Computed values

| Formula | System | Functional | Remark | Result |
|---|---|---|---|---|
| TiN(111) fully covered by F atoms sitting where the next N layer would be | reaction F* + MoO2Cl2 → MoO2FCl2* (bound by one of its O in the place of that F), lateral cell area: 0.93 nm² | RPBE//r2SCAN+rVV10 | r2SCAN+rVV10 missed its lab check on barriers; a higher saddle may lie on the way; includes a rearrangement of the surface; the saddle may be that of another motion | activation energy E_a referenced to the adsorbed state 0.02 eV |
| a-HfO2 (6.7 OH/nm²) | reaction CHO2* + H2O → HCOOH + OH* at a full inhibitor layer of HCOOH (bound by HCOOH + OH* → CHO2* + H2O; 6.7 per nm²), lateral cell area: 1.19 nm² | r2SCAN+rVV10 | this method missed its lab check on layers' densities and losses; a higher saddle may lie on the way; an unconfirmed saddle; one patch of a glass that a learned potential made | activation energy E_a referenced to the adsorbed state 1.19 eV; TS energy relative to separated reactants 0.40 eV |